DFT results

Task: estimate the WC result for GeZrN2 in P-6m2, #187.
Answer: Fermi velocity averaged over the Fermi surface 2.586 10⁵ m/s

Experimentally, unstrained LaAlO3 (perovskite, R-3c) has a band gap of 5.6 eV.
Q: What does PBE give for LAO in P3m1, #156 (fixed LaScO3 cell)?
A: The calculated lowest direct bandgap is 1.944 eV.

Task: estimate the HSE06@PBE result for ordered Cd0.5Hg0.5S in P3m1, #156 (uniaxial strain ∥ [0001]: -2%).
Answer: calculated lowest direct bandgap 1.176 eV

Q: What does PBE give for Ba4Zn2AsPBi2 in Cm, #8 (+3% (001) biaxial strain)?
A: The calculated Eg is 0.32 eV.

Q: What does PBEsol give for ordered NiGe0.5Si0.5 in P21, #4 (-0.8% (001) biaxial strain)?
A: The lattice parameter a is 4.550 Å, the b is 4.489 Å, the c-axis lattice parameter is 4.657 Å, the mass density is 7.619 g/cm^3, the mean NN distance is 2.355 Å and the shortest Ni–X distance (X in the first shell) is 2.329 Å.

Task: estimate the PET-OMat-S (machine-learned potential) result for alpha-CsPbI3 in Pm-3m.
Answer: polycrystalline shear modulus in the Voigt-Reuss-Hill approximation 6.49 GPa, E_VRH 17.03 GPa, elastic tensor component C11 35.03 GPa, elastic tensor component C12 5.07 GPa, elastic tensor component C44 3.42 GPa and VRH Poisson's ratio 0.311

Task: estimate the rev-vdW-DF2 result for Si2C3 in R3m (at 1.5 GPa).
Answer: atomic volume 9.7 A^3/atom

Task: estimate the PET-MAD-S 1.6 (machine-learned potential) result for Hf2Nb2Mo2C5 in Cm (-0.8% biaxial strain in the (001) plane).
Answer: atomic volume 12.1 A^3/atom

Task: estimate the PBEsol result for Co7Cu3 in Amm2 (+1% uniaxial strain along [010]).
Answer: calculated Eg 0.00 eV

Task: estimate the PBE result for W2Co2CuAl3 in Pmmm, #47 (under an applied pressure of 12 GPa).
Answer: atomic volume 12.7 A^3/atom

Q: What does PBEsol give for BaIn2Al2 in Imm2, #44 (+3.6% (001) biaxial strain)?
A: The largest Al–ligand distance in the first coordination shell is 2.896 Å and the strain component in the direction normal to (001) is -3.259 %.

Q: What does PBEsol give for ordered Ga0.5Al0.5As in P3m1, #156 (+1.5% (0001) biaxial strain, out-of-plane dimension fixed)?
A: The hole effective mass (harmonic mean over directions) is 0.148 m₀, the strain energy is 5.442 meV/atom and the mean in-plane normal stress in the tension-positive convention is 2.487 GPa.

Task: estimate the PBEsol result for tin(IV) nitride in I-43d, #220.
Answer: min. optical phonon freq. at Γ (imag. as negative) 72.33 cm^-1

Q: What does PBE give for CrNbCSi in R3m, #160 (under an applied pressure of 4.5 GPa)?
A: The net magnetization is 0.12 μ_B/atom.

Q: What does PBEsol give for TiTa in Pmm2, #25?
A: The ΔHf is 0.11 eV per atom.

Q: What does PBE give for a free-standing 2D crystal of WZrS4?
A: The workfunction is 6.03 eV.

Q: What does PET-OMat-S (machine-learned potential) give for LaFe2Ge2 in I4/mmm, #139?
A: The ΔHf is -0.46 eV per atom.

Task: estimate the LAK result for Ba2BiTaO6 in P4/mmm, #123.
Answer: density of states N(E) averaged over approximately EF ± 0.2 eV 0.082 states/eV per atom

Task: estimate the HSE06 result for ordered Mg0.75Cd0.25F2 in C2/m, #12.
Answer: calculated Eg 7.55 eV

In experiments on CsF (Fm-3m), the electronic permittivity is 2.17 (low temperature).
Q: What does PBEsol give for rock-salt cesium fluoride?
A: The orientationally averaged electronic relative permittivity εr,∞ is 2.417.

Q: What does r2SCAN give for ordered InP0.5Sb0.5 in P-4m2, #115?
A: The bulk modulus K is 53 GPa.

Task: estimate the HSE06@PBE result for Zn2HfGeO6 in R3, #146.
Answer: calculated Eg 4.98 eV

Q: What does GFN1-xTB (tight binding) give for ordered Ga0.75Al0.25N in P3m1, #156?
A: The min. optical phonon freq. at Γ (imag. as negative) is 72.44 cm^-1.

Task: estimate the r2SCAN result for GaAl2As3 in P3m1, #156 (-2% (11-20) biaxial strain).
Answer: strain component in the direction normal to (11-20) 1.223 %